DFT-PBEsol run on FeRuBi₂O₆ (#146), (0001)-plane biaxial strain: -2% finished: spin polarisation near the Fermi level = 27.28 %, largest spin moment on one atom = 3.593 μB, energy relative to the unstrained cell = 6.845 meV/atom, mean in-plane stress, positive in tension = -4.338 GPa
DFT-PBE run on CoAu2InSn (P3m1) finished: spin polarisation near the Fermi level = -55.33 %, largest spin moment on one atom = 1.640 μB
DFT-PBE run on VHfO₄ (#14) finished: spin polarisation near the Fermi level = 97.76 %, largest spin moment on one atom = 0.981 μB
DFT-PBEsol run on NiCo₅Ti₄ (#123), (110)-plane biaxial strain: -0.5% finished: spin polarisation near the Fermi level = -13.47 %, energy relative to the unstrained cell = 0.646 meV/atom, mean in-plane stress, positive in tension = -1.834 GPa
DFT-PBE run on ReMoTe₄ (#187), P = 3 GPa finished: spin polarisation near the Fermi level = 55.78 %, largest spin moment on one atom = 0.831 μB
DFT-r2SCAN run on V3SnS8, sheet finished: spin polarisation near the Fermi level = 96.41 %, largest spin moment on one atom = 1.228 μB
DFT-PBE run on Sr2SnRuO6 (I4/m) finished: spin polarisation near the Fermi level = -99.66 %, largest spin moment on one atom = 1.412 μB
DFT-PBE run on VNa₂F₆ (#164) finished: spin polarisation near the Fermi level = 100 %, largest spin moment on one atom = 1.077 μB
DFT-PBE run on Mn₂Ba₂Sb₂O (#194) finished: spin polarisation near the Fermi level = -22.87 %, largest spin moment on one atom = 4.142 μB
DFT-PBEsol run on VPBr, sheet, -1% biaxial strain in its plane (remark: doubtful) finished: spin polarisation near the Fermi level = -27.12 %
MS2 run on IrCoGeSi (#25) (remark: doubtful) finished: spin polarisation near the Fermi level = -25.15 %
DFT (LDA) run on VYSe₄ (#187) finished: spin polarisation near the Fermi level = -9.64 %, largest spin moment on one atom = 0.884 μB